Compound & Space group & System & Theory & Remark & Result \\
\hline
Mo2W2PdPt7 & Pmm2 & -0.75% biaxial strain in the (001) plane & PET-OMat-S (machine-learned potential) & - & energy relative to the unstrained cell 2.863 meV/atom; mean in-plane stress, positive in tension -4.002 GPa \\
C5 Cr1 Mo2 Zr2 & No. 160 & +1% axial strain in the [0001] direction & SevenNet-l3i5 (machine-learned potential) & - & energy relative to the unstrained cell 0.934 meV/atom; uniaxial stress, positive in tension 2.719 GPa \\
TiNi5 & Cmmm & -1.5% biaxial strain in the (001) plane & SevenNet-l3i5 (machine-learned potential) & - & energy relative to the unstrained cell 3.203 meV/atom; mean in-plane stress, positive in tension -3.114 GPa \\
Mo1 Nb1 W5 & No. 42 & ε$_{biax}$ = +2% in the (010) plane, all other strains zero & PET-OMat-S (machine-learned potential) & - & energy relative to the unstrained cell 23.63 meV/atom; mean in-plane stress, positive in tension 11.04 GPa \\
Co6 Mo7 & No. 166 & +1.5% axial strain in the [1$\bar{1}$00] direction & EAM (force field) & - & energy relative to the unstrained cell 2.348 meV/atom; uniaxial stress, positive in tension 3.574 GPa \\
Ca1 O6 Sr5 & No. 12 & ε$_{biax}$ = -3% in the (010) plane, all other strains zero & r2SCAN & - & energy relative to the unstrained cell 24.56 meV/atom; mean in-plane stress, positive in tension -8.108 GPa \\
Rh3Co13 & Cmm2 & -2% biaxial strain in the (010) plane & SevenNet-0 (machine-learned potential) & - & energy relative to the unstrained cell 11.23 meV/atom; mean in-plane stress, positive in tension -8.383 GPa \\
IrRu7 & Fm-3m & +2.25% shear strain between [110] and [001] & MACE-MPA-0 (machine-learned potential) & - & energy relative to the unstrained cell 6.290 meV/atom; shear stress 6.346 GPa \\
Bi2 Sc2 Se1 Te1 & No. 99 & ε$_{biax}$ = +2% in the (100) plane & HSE06 & - & energy relative to the unstrained cell 5.706 meV/atom; mean in-plane stress, positive in tension 1.602 GPa \\
Ru2 V3 & No. 123 & ε$_{biax}$ = +2% in the (110) plane & PBEsol & doubtful & energy relative to the unstrained cell 12.58 meV/atom \\
theta-Al$_{2}$Cu & No. 140 & ε$_{biax}$ = -2.4% in the (100) plane & SevenNet-0 (machine-learned potential) & - & energy relative to the unstrained cell 4.089 meV/atom; mean in-plane stress, positive in tension -2.027 GPa \\
α-PbO2-type GeO$_{2}$ & - & ε$_{biax}$ = -1% in the (010) plane & SevenNet-0 (machine-learned potential) & - & energy relative to the unstrained cell 2.377 meV/atom; mean in-plane stress, positive in tension -4.052 GPa \\